According to MACE-MPA-0 (machine-learned potential), LuAlTa2O8 (P2) (remark: doubtful: the cell and its end members may not have kept one structure) has a ΔH_mix relative to LuTaO4 (P2/c) and AlTaO4 (P2/c) of 33.59 meV atom⁻¹.